DFT results

Compound	Space group	Case	Functional	Remark	Result
In5AlN2Sb4	Pm	neutral Cu interstitial, 24-atom cell	DFT-LDA	-	density of states N(E) averaged over approximately E_F ± 0.4 eV 0.207 states/eV per atom
Co1 Ir1 Ni1 Si6	Imm2, no. 44	-	DFT (r2SCAN)	-	density of states N(E) averaged over approximately E_F ± 0.4 eV 0.237 states/eV per atom; formation energy referenced to the Immm phases of CoNi₂Si₆ and CoIr₂Si₆ -7.483 meV atom⁻¹
B1 Co2	I4/mcm, no. 140	Pd-on-Co substitution, doped with 6.25% palladium	DFT (PBEsol)	-	density of states N(E) averaged over approximately E_F ± 0.4 eV 1.006 states/eV per atom; spin polarization near E_F -50.47 %; largest local spin magnetic moment μ_spin 1.252 μ_B
In2 S1 Se3 Zn2	P4/mmm, no. 123	-	DFT (r2SCAN)	-	density of states N(E) averaged over approximately E_F ± 0.4 eV 0.216 states/eV per atom; largest normal-mode wavenumber at the simulation cell's Brillouin-zone center 217.1 cm^-1
MgRuSn4	I4/mcm	-	DFT (r2SCAN)	-	density of states N(E) averaged over approximately E_F ± 0.4 eV 0.194 states/eV per atom
Nb1 Ru2 Ti1	P4/mmm, no. 123	-	DFT (PBE)	-	density of states N(E) averaged over approximately E_F ± 0.4 eV 0.821 states/eV per atom
C1 Ge1 Si2	Pmn2₁, no. 31	In-on-Si substitution (3-fold site), doped with 6.25% indium	DFT-LDA	-	density of states N(E) averaged over approximately E_F ± 0.4 eV 0.086 states/eV per atom
Nb1 O8 Ti3	P2/m, no. 10	neutral O vacancy (site 3 of 4), 24-atom supercell	DFT (PBEsol)	doubtful	density of states N(E) averaged over approximately E_F ± 0.4 eV 0.264 states/eV per atom